DFT results

Within r2SCAN+D3(BJ), Se substituting for O (site 1 of 4) in GaNbO4 (C2/m) (1 in 24) is found to have an energy of substitution of 5.16 eV. A (101̄0)-oriented surface of La₃NiSn (P6₃/mmc) (19.2 Å thick layer) was studied in HSE06, where its calculated bandgap energy equals 0.00 eV. Within TM, a (001)-oriented surface of PoY (Fm3̄m) (15.6 Å thick layer) is found to have a D(E) averaged from about 0.2 eV below to about 0.2 eV above E_F of 0.423 states/eV per atom. Pb substituting for Ca (6-fold site) in Ca5Ir3O12 (P-62m) (1 in 10) was studied in vdW-DF2 (remark: doubtful: it includes the strain energy of another functional's geometry), where its energy of substitution equals 4.66 eV. A neutral Sn-on-Ti antisite (site 2 of 2) in Ti2Sn3S8Se2 (P3m1) (45-atom cell) was studied in r2SCAN+D3(BJ), where its mean radial displacement of the defect's first coordination shell (positive outward) equals 0.099 Å and its largest host-atom relaxation distance equals 0.105 Å. Sb₂SeSnTe₄ (P1) was studied in rev-vdW-DF2, where its formation energy per atom equals -0.04 eV/atom. A (001)-oriented surface of AgSe₂Y (P4̄2₁m) (8.6 Å thick layer) was studied in PBEsol, where its specific surface energy equals 0.42 J m-2. Rh-site Pd (Pd_Rh) in C₂LaRh (P4₁) (1/8 substitution) was studied in optB86b-vdW (remark: doubtful: it includes the strain energy of another functional's geometry), where its energy of substitution equals 0.47 eV. Within mBEEF, a (100)-oriented surface of AuHfTa (P4/nmm) (10.3 Å thick layer) (remark: doubtful: it includes the strain energy of another functional's geometry) is found to have a specific surface energy of 2.12 J m-2. The (10-10) surface of Ta2PdAl3 (P63/mmc) (4.5 Å film) was studied in HSE06 (remark: doubtful: it includes the strain energy of another functional's geometry), where its specific surface energy equals 2.34 J m-2. Within HISS, the (110) surface of MgLa2Zn (P4/mmm) (8.0 Å film) (remark: doubtful) is found to have a D(E) averaged from about 0.2 eV below to about 0.2 eV above E_F of 0.729 states/eV per atom. Within HSE03+SOC, Se₂SnTe₂Ti (P2/m) is found to have a D(E) averaged from about 0.2 eV below to about 0.2 eV above E_F of 0.256 states/eV per atom. A neutral Nb vacancy defect (Vac_Nb) (site 5 of 5) in MoNb₁₁ (C2/m) (supercell of 36 atoms) was studied in r2SCAN, where its largest host-atom relaxation distance equals 0.222 Å. Within BEEF-vdW, Al-site In (In_Al) (next to 12 Ti) in Al₃Ti₈ (C2/m) (1/9 substitution) (remark: doubtful: it includes the strain energy of another functional's geometry) is found to have an energy of substitution of 0.65 eV. Within LDA, a (0001)-oriented surface of Rh₃V (P6₃/mmc) (10.7 Å thick layer) is found to have an E_vac − E_F of 5.09 eV. A (100)-oriented surface of IrSSb (Pca2₁) (12.1 Å thick layer) was studied in TASK, where its ionization potential equals 4.87 eV. Pd-site Ga (Ga_Pd) in cubic PdSe₂ (1/8 substitution) was studied in r2SCAN, where its energy of substitution equals 0.20 eV. A thin film exposing the (001) face of Pt₄Ti (around 14 Å in thickness, indices relative to the ordered structure's axes, outermost Pt exchanged for Ni) was studied in HSE06, where its E_vac − E_F equals 3.83 eV. Within r2SCAN, the (010) surface of CsRbIn2O2 (Cm) (5.3 Å film) (remark: doubtful: the cells may differ in a second way, such as a distortion that only some of them made, so their differences needn't come from the stated change) is found to have a CBM depth below vacuum of 2.08 eV. Rh-site Au (Au_Rh) (10-fold site) in Ga₆Rh₄Y (P6̄m2) (1/12 substitution) was studied in optPBE-vdW, where its D(E) averaged from about 0.4 eV below to about 0.4 eV above E_F equals 0.422 states/eV per atom. A neutral Ga vacancy defect (Vac_Ga) (next to 1 N) in BGa₃NP₃ (Amm2) (relative to the pure elements, supercell of 32 atoms) was studied in rev-vdW-DF2 (remark: doubtful: it includes the strain energy of another functional's geometry), where its E_f equals 3.07 eV. Within PBEsol, AuIr₅ (P2/m) is found to have a calculated bandgap energy of 0.00 eV. A neutral Mn self-interstitial (Mnᵢ) in BaMnO₈S₂ (R3̄) (relative to the pure elements, supercell of 36 atoms) was studied in HSE06 (remark: doubtful: two programs disagree under PBEsol), where its E_f equals 2.76 eV. Hf-site W (W_Hf) in AlB2-type B₂Hf (P6/mmm) (1/8 substitution) was studied in r2SCAN, where its energy of substitution equals 2.88 eV.